When Cr substituting for V in VMo7 (space group P4/mmm) (1 in 4) is calculated with DFT-LDA, the density of states N(E) averaged over approximately EF ± 0.4 eV is 0.630 states/eV per atom. We ran r2SCAN meta-GGA on CoAg (space group R-3m) and found that its density of states N(E) averaged over approximately EF ± 0.4 eV is 0.599 states/eV per atom, its spin polarization around the Fermi energy is -56.76 % and its highest spin moment of any atom is 2.014 μB. When the CsZnAs(11-20) surface (space group P-6m2) (4.2 Å film) is calculated with GGA-PBEsol, the electron affinity is 1.70 eV. We ran r2SCAN meta-GGA on the Cu2HfSe2Te(110) surface (space group C2/m) (11.5 Å film) and found that its ionization energy is 5.46 eV. We ran SevenNet-l3i5 (machine-learned potential) on Li2BeSi (space group Imm2) and found that its longitudinal sound speed in the polycrystalline material is 7.253 km s⁻¹, its vt (polycrystal) is 3.661 km s⁻¹ and its elastic-constant Debye temperature TD is 535.6 K. When a (001) thin film of Sr3Rh4Zn2 (about 8 Å thick (on the ordered crystal's own axes), with Pd for the outermost Rh) is calculated with LDA (VWN) (remark: doubtful), the density of states N(E) averaged over approximately EF ± 0.2 eV is 0.724 states/eV per atom. We ran BEEF-vdW on Sr2Zn4AlGe3 (space group P-4m2) and found that its density of states N(E) averaged over approximately EF ± 0.4 eV is 0.235 states/eV per atom. When the LuTeH(11-20) surface (space group P-6m2) (7.7 Å film) is calculated with SCAN+rVV10, the electron affinity is 3.47 eV.